Calculated properties

With DFT-PBEsol, we obtain for RbAuS2 (space group Pmmm, #47) (on the lattice of KAuS2) (remark: without LO-TO splitting) a highest Γ-point phonon frequency of 348 cm^-1.